Simulation summary

| formula | symmetry | method | result |
|---|---|---|---|
| tetragonal Sr2Pb2Cu2RuO8Cl | No. 123 | DFT-r2SCAN | DOS(E_F) (with SOC) 0.015 per eV per atom |
| orthorhombic BaIr2Ga3 intermetallic | No. 63 | DFT-r2SCAN | DOS(E_F) (with SOC) 0.42 per eV per atom |
| tetragonal ScMg2Sn intermetallic | No. 123 | DFT-r2SCAN | DOS(E_F) (with SOC) 0.35 per eV per atom |
| AsTe2 | P-3m1 | r2SCAN+rVV10 | DOS(E_F) (with SOC) 0.55 per eV per atom |
| orthorhombic WNiB2 (tungsten nickel boride) | No. 62 | DFT-r2SCAN | DOS(E_F) (with SOC) 0.21 per eV per atom; cohesive energy E_c including the spin-orbit interaction 6.46 eV per atom |
| monoclinic Mg8SnBi2 intermetallic | No. 12 | DFT-r2SCAN | DOS(E_F) (with SOC) 0.37 per eV per atom |
| monoclinic Tl2PaPuSe4 (thallium protactinium plutonium selenide) | No. 10 | r2SCAN+rVV10 | DOS(E_F) (with SOC) 0.39 per eV per atom |
| cubic TlCu3S3 (thallium copper sulfide) | No. 223 | DFT-r2SCAN | DOS(E_F) (with SOC) 0.62 per eV per atom |